DFT (r2SCAN) predicts that Ag2Au4Cd3 in C2/m, No. 12 has a bulk modulus of 100 GPa.